Calculated properties

* KIn$_2$TaCl$_8$ in P-1: r2SCAN+rVV10 energy of formation -1.5 eV per atom
* ordered MgTe$_{0.2}$Se$_{0.8}$ in I-4m2, (001)-oriented surface, terminated by half a plane of Mg, with Se, Mg, Se, Mg, Se, Mg and Se beneath and, on the other side, terminated by half a plane of Mg, with Te beneath: r2SCAN+rVV10 mean surface energy 0.84 J/m², filled surface states above valence top 0.20 eV, mean tensile surface stress averaged over directions -0.4 N/m
* AlTi3N4 in Pm-3m, dilute Bi solute: r2SCAN (remark: it replaces Al) heat of solution at saturation 3.17 eV, change of volume 15.9 Å³ per solute atom
* W$_{0.639}$Mo$_{0.361}$Se$_2$ in P6$_3$/mmc, random solid solution: HSE06 calculated band gap with spin-orbit coupling 1.41 eV, calculated least direct gap 1.87 eV, calculated gap bowing 0.04 eV
* monoclinic SiAs in C2/m, selenium-for-arsenic substitution, on the 4i (0.04, 0, 0.32) site: r2SCAN+rVV10 with HSE06 band edges transition level above valence band (+1/-1) 1.09 eV, transition level below conduction band (+1/-1) 0.43 eV
* alpha-quartz SiO$_2$, gallium-for-silicon substitution complexed with a carbon-for-silicon substitution: HSE06 (remark: the host may rearrange around C_Si–Ga_Si(+1)) binding energy (positive if they attract) (Fermi level at the valence band's top) 0.74 eV
* CdCON2H4Cl2 in P-1, Eu on Cd's site: HSE06 transition level above valence band (+1/0) 2.00 eV, transition level below conduction band (+1/0) 3.25 eV, transition level above valence band (0/-2) 4.83 eV, transition level below conduction band (0/-2) 0.43 eV
* Co2Ga2Sn in P-3m1, (01-11) surface, ending in Ga over Co: r2SCAN work function 4.3 eV
* CdIn4As4Se in R3m, Y on Cd's site, in the growth that favours it most: r2SCAN+rVV10 with HSE06 band edges formation energy with Fermi level in mid gap 0.88 eV
* Sr$_2$CuGaO$_3$S in P4/nmm, hydrogen in an interstitial position, Δμ at the growth limit of lowest defect ΔH$_f$: r2SCAN with HSE06 band edges formation energy with Fermi level at valence band top (charge +1) 0.78 eV, formation energy with Fermi level at valence band top (charge 0) 2.59 eV, formation energy with Fermi level at valence band top (charge -1) 3.32 eV
* CoRu3 in P-6m2, dilute Si solute: r2SCAN (remark: it replaces Co; with a chemical potential of 0.0 eV for the replaced atom) heat of solution from its element -1.12 eV
* zinc-blende SiGe in F-43m, B on Si's site next to interstitial F, an ordered alloy: HSE06 (remark: B_Si–F_i can rearrange into a lower defect) net spin moment (charge -2) 0 μB